Simulation summary

When CoAl(110) slab with Al/Co termination and a NH3 adsorbate layer (surface cell area 0.91 nm²) is calculated with rev-vdW-DF2 (remark: not checked against measurements; a forced packing, past saturation), the average adsorption energy per adsorbate at a coverage of 7.7 nm⁻² (negative if bound) is -0.41 eV and the average adsorption energy per adsorbate at a coverage of 8.8 nm⁻² (negative if bound) is -0.30 eV.